First-principles data

Within DFT (PBEsol), tetragonal Al2RhNi (space group P4/mmm) is found to have a density of states within about 0.2 eV of the Fermi level of 0.422 states/eV per atom, a mean Fermi velocity of 4.764 10⁵ m/s, a shear modulus (Hill average) of 85.48 GPa, a Young's modulus (Hill average) of 223.1 GPa, an elastic constant C11 of 264.9 GPa and an elastic constant C12 of 147.7 GPa. tetragonal MgKSb (space group P4/nmm) was studied in hybrid DFT (HSE06), where its computed band gap equals 1.96 eV. As measured, TlCa (Pm-3m) has a = 3.852 Å (B2). CsCl-type TlCa was studied in DFT (PBEsol), where its density equals 7.318 g/cm³, its mean distance to the nearest neighbour equals 3.303 Å, its lattice constant a equals 3.814 Å and its mean distance from the Ca site to its 8 nearest neighbours equals 3.303 Å. Measurements on CdS (phase not stated) find a band gap of 2.4 eV (bulk macrocrystals). NaCl-type CdS was studied in PBE+D3(BJ), where its computed band gap equals 0.21 eV.